DFT results

Within AMSET without the carriers' screening of phonons (r²SCAN's bands fitted to HSE06's, with spin-orbit coupling), rhombohedral Bi2SeS2 (space group R-3m) is found to have a p-type Seebeck coefficient S (10¹⁹ cm⁻³, 600 K, AMSET) of 410 μV K⁻¹, a polar optical phonon scattering rate of holes in the pure crystal at 600 K of 200.5 per ps, a POP share of the total hole scattering rate at 600 K (pure crystal) of 89 % and a σ (p = 10¹⁹ cm⁻³, 600 K, AMSET) of 22 S/cm.
rhombohedral ScIn3S6 (space group R3) was studied in AMSET without the carriers' screening of phonons (r²SCAN's bands fitted to HSE06's, with spin-orbit coupling), where its p-type Seebeck coefficient S (10¹⁹ cm⁻³, 600 K, AMSET) equals 517 μV K⁻¹, its polar optical phonon scattering rate of holes in the pure crystal at 600 K equals 288.7 per ps, its POP share of the total hole scattering rate at 600 K (pure crystal) equals 95 % and its σ (p = 10¹⁹ cm⁻³, 600 K, AMSET) equals 5 S/cm.
orthorhombic ZnBe2Te3 (space group Imm2) (temperature: 600, bands: hse06, carriers: holes, doping: 19) was studied in AMSET without the carriers' screening of phonons (r²SCAN's bands fitted to HSE06's, with spin-orbit coupling), where its p-type Seebeck coefficient S (10¹⁹ cm⁻³, 600 K, AMSET) equals 344 μV K⁻¹, its AMSET power factor S²σ at optimal hole doping at 600 K equals 16.5 μW/(cm K²), its AMSET best-axis power factor S²σ at optimal hole doping at 600 K equals 18.6 μW/(cm K²), its AMSET p-type PF_best/PF_worst at 600 K and the optimal doping for the best axis equals 1.2 and its maximum p-type thermoelectric figure of merit at 600 K (assumed κ_L) equals 0.61.
Within AMSET without the carriers' screening of phonons (r²SCAN's bands fitted to HSE06's, with spin-orbit coupling), orthorhombic CdInSbTe (space group Pca2_1) (temperature: 600, bands: hse06, carriers: holes, doping: 19) is found to have a p-type Seebeck coefficient S (10¹⁹ cm⁻³, 600 K, AMSET) of 359 μV K⁻¹, an AMSET power factor S²σ at optimal hole doping at 600 K of 14.2 μW/(cm K²), an AMSET best-axis power factor S²σ at optimal hole doping at 600 K of 16.4 μW/(cm K²), an AMSET p-type PF_best/PF_worst at 600 K and the optimal doping for the best axis of 1.3 and a maximum p-type thermoelectric figure of merit at 600 K (assumed κ_L) of 0.59.
rhombohedral InGeSe (space group R-3m) was studied in AMSET without the carriers' screening of phonons (r²SCAN's bands fitted to HSE06's, with spin-orbit coupling), where its p-type Seebeck coefficient S (10¹⁹ cm⁻³, 600 K, AMSET) equals 289 μV K⁻¹, its polar optical phonon scattering rate of holes in the pure crystal at 600 K equals 56.2 per ps, its POP share of the total hole scattering rate at 600 K (pure crystal) equals 87 % and its σ (p = 10¹⁹ cm⁻³, 600 K, AMSET) equals 111 S/cm.
monoclinic BaSiP2 (space group C2/c) (temperature: 600, bands: hse06, carriers: holes, doping: 19) was studied in AMSET (r²SCAN's bands fitted to HSE06's, with spin-orbit coupling), where its p-type Seebeck coefficient S (10¹⁹ cm⁻³, 600 K, AMSET) equals 566 μV K⁻¹, its AMSET power factor S²σ at optimal hole doping at 600 K equals 38.4 μW/(cm K²), its AMSET best-axis power factor S²σ at optimal hole doping at 600 K equals 51.6 μW/(cm K²), its AMSET p-type PF_best/PF_worst at 600 K and the optimal doping for the best axis equals 3.5 and its maximum p-type thermoelectric figure of merit at 600 K (assumed κ_L) equals 1.14.
orthorhombic CuMgInTe3 (space group C222_1) (temperature: 600, bands: hse06, carriers: holes, doping: 19) was studied in AMSET without the carriers' screening of phonons (r²SCAN's bands fitted to HSE06's, with spin-orbit coupling), where its p-type Seebeck coefficient S (10¹⁹ cm⁻³, 600 K, AMSET) equals 380 μV K⁻¹, its AMSET power factor S²σ at optimal hole doping at 600 K equals 15.7 μW/(cm K²), its AMSET best-axis power factor S²σ at optimal hole doping at 600 K equals 17.4 μW/(cm K²), its AMSET p-type PF_best/PF_worst at 600 K and the optimal doping for the best axis equals 1.4 and its maximum p-type thermoelectric figure of merit at 600 K (assumed κ_L) equals 0.67.
Within AMSET without the carriers' screening of phonons (r²SCAN's bands fitted to HSE06's, with spin-orbit coupling), ordered inverse spinel dizinc stannate (space group P4_122) (temperature: 600, bands: hse06, carriers: holes, doping: 19) is found to have a p-type Seebeck coefficient S (10¹⁹ cm⁻³, 600 K, AMSET) of 636 μV K⁻¹, an AMSET power factor S²σ at optimal hole doping at 600 K of 5.8 μW/(cm K²), an AMSET best-axis power factor S²σ at optimal hole doping at 600 K of 6.3 μW/(cm K²), an AMSET p-type PF_best/PF_worst at 600 K and the optimal doping for the best axis of 1.3 and a maximum p-type thermoelectric figure of merit at 600 K (assumed κ_L) of 0.33.
Within AMSET without the carriers' screening of phonons (r²SCAN's bands fitted to HSE06's, with spin-orbit coupling), pyrite-type MgSe2 (temperature: 600, bands: hse06, carriers: holes, doping: 19) is found to have a p-type Seebeck coefficient S (10¹⁹ cm⁻³, 600 K, AMSET) of 500 μV K⁻¹, an AMSET power factor S²σ at optimal hole doping at 600 K of 19.9 μW/(cm K²), an AMSET best-axis power factor S²σ at optimal hole doping at 600 K of 19.9 μW/(cm K²), an AMSET p-type PF_best/PF_worst at 600 K and the optimal doping for the best axis of 1.0 and a maximum p-type thermoelectric figure of merit at 600 K (assumed κ_L) of 0.79.